## LaNaOS (P4/nmm)
DFT (LDA) results
effective mass of electrons: 0.46 m₀

## Au₃AsSe₃ (R3c)
SCAN results
effective mass of electrons: 0.26 m₀

## ScInO₃ (R3c), biaxially strained by +0.75% in the (101̄0) plane
TPSS results
effective mass of electrons: 0.38 m₀

## Mg₂ScNbO₆ (P4/mmm)
r2SCAN+rVV10 results
effective mass of electrons: 0.33 m₀

## HfSi₅C₆ (P3m1)
PBE+rVV10L results
effective mass of electrons: 0.92 m₀

## MoS₂, 2D sheet, uniaxial ε = +3% along the shortest lattice translation
DFT-PBEsol results
effective mass of electrons: 0.42 m₀

## Pb₂InNbO₆ (Amm2)
DFT-r2SCAN results
remark: doubtful
effective mass of electrons: 0.87 m₀

## WMoSe₂Te₂ (P6̄m2)
rev-vdW-DF2 results
remark: doubtful
effective mass of electrons: 0.48 m₀